First-principles data

pristine wurtzite ZnO(10-10), surface Zn atom (bonded to 3 O, and to N of the adsorbate; 0.1 Å above the adsorbate-free surface's top heavy atom; one of 2 alike) beside the adsorbed product of the step SiH2(NEt2)2 → SiH2(NEt2)* + NEt2*, coverage 0.75 per nm² by PBEsol ΔSCF on r²SCAN+rVV10 geometries (remark: its lab check passed, but had no case like this; the product may have lower forms) -> core-level Zn 2p3/2 binding-energy shift (relative to the substrate's own line) 0.00 eV